Compound, Space group, System, Theory, Remark, Result, experiment
Pb3Ge3S2Se4, P-3m1, -, optB88-vdW, doubtful: it includes the strain energy of another functional's geometry, formation energy -0.43 eV per atom, -
ClNaO2, C2/c, -, v2-sregTM, -, theoretical band gap 2.65 eV, -
Ba2O4V, I4/mmm, -, r²SCAN, -, elastic constant C44 33.95 GPa; largest spin moment on one atom 0.847 μB; Poisson's ratio (Hill average) 0.280; longitudinal speed of sound in a polycrystal 5.209 km/s; transverse speed of sound in a polycrystal 2.880 km/s; elastic Debye temperature 386.0 K, -
C4Hf2SiTi, P3m1, "P3m1 configuration, 40% heteroatomic pairs", PBEsol, -, volume 13.5 Å³ per atom, -
As2CeNi, P4/nmm, -, PET-OMat-S (machine-learned potential), -, bulk modulus 95 GPa, -
CaGeMg, P-62m, uniaxially strained by +0.8% along [0001], r²SCAN, -, lattice constant a 7.296 Å; lattice constant c 4.512 Å; density 3.281 g/cm³; mean distance to the nearest neighbour 2.894 Å; shortest distance from Mg to its first shell of neighbours 2.776 Å; longest distance from Mg to its first shell of neighbours 3.510 Å, -
Au2MgS2Se2Si, C2, -, PET-MAD-S 1.6 (machine-learned potential), without LO-TO splitting, highest zone-center phonon 484 cm⁻¹, -
Al4As5In2Sb, P3m1, -, PET-MAD-S 1.6 (machine-learned potential), -, formation energy -0.44 eV per atom, -
C7H6N4Se3, P-1, -, PET-MAD-S 1.6+D3(BJ) (machine-learned potential), -, formation energy 0.13 eV per atom, -
FeIrNi6, P-3m1, -, r²SCAN, -, magnetic moment 1.08 μB per atom, -
Ge2LaRu, P21/m, -, PBEsol, -, density of states within about 0.2 eV of the Fermi level 0.406 states/eV per atom, -
Cd3SSnTe3, P3m1, "(11-20) biaxial strain, ε = +1.6%", SevenNet-0 (machine-learned potential), -, "energy relative to the unstrained cell 1.339 meV/atom; mean in-plane stress, positive in tension 0.403 GPa", -
Mg2MnS6Sc2, C2/m, -, rSCAN, -, theoretical band gap 1.13 eV, -
S8Sb3V, R-3m, -, vdW-DF2, -, density of states within about 0.4 eV of the Fermi level 0.433 states/eV per atom; spin polarisation near the Fermi level 5.51 %; largest spin moment on one atom 0.597 μB, -
Au5Cr, Cmmm, uniaxially strained by -1.2% along [010], r²SCAN, -, density of states within about 0.2 eV of the Fermi level 0.308 states/eV per atom; spin polarisation near the Fermi level -6.11 %; largest spin moment on one atom 3.908 μB, -
Ag5Pd4, Immm, "(100) biaxial strain, ε = +3%", HSE06, -, volume 16.9 Å³ per atom, -
AuNi2Pd9, P4/mmm, under 12 GPa, AM05+SOC, -, magnetic moment 0.26 μB per atom, -
AgCuF2S2Sr2, P-4m2, -, PBEsol, -, formation energy -2.06 eV per atom, -
IrPdPt2Si4, Pm, -, r2SCAN+rVV10, -, density of states within about 0.2 eV of the Fermi level 0.219 states/eV per atom, -
Nb2Ni5Ta2, Immm, in the Ta2Nb2Ir5 lattice, SCAN+rVV10, -, density of states within about 0.2 eV of the Fermi level 1.082 states/eV per atom, -
arsenic monoselenide (AsSe), P21/c, under 6 GPa, HSE06+D3(BJ), -, theoretical band gap 1.07 eV, "AsSe (amorphous) at ambient pressure: optical gap = 1.55 eV (298 K, glass; edge at 15% transmission, 0.178 cm thick (absorption about 8 cm-1), optical transmission)"
Ag4Ge2HgTe7, Cc, -, LDA, doubtful: it includes the strain energy of another functional's geometry, formation energy 0.06 eV per atom, -
AsCr2IrO8, Cmmm, -, r²SCAN, doubtful, volume 9.9 Å³ per atom, -
BiOF, R-3m, +3% shear strain between [1-100] and [0001], r2SCAN+D3(BJ), -, theoretical smallest direct gap 3.640 eV, unstrained BiOF (P4/nmm): band gap = 3.6 eV (approximate value)